{"formula": "MoO2Br2 adsorbed on Mo(110) precovered with 3.6 C2H5 per nm²", "case": "1.12 nm² cell", "xc": "rev-vdW-DF2", "remark": "the layer rearranges into a higher form than its reference, and a lower one may exist", "longest Mo-O bond length within the adsorbate [Å]": 2.20}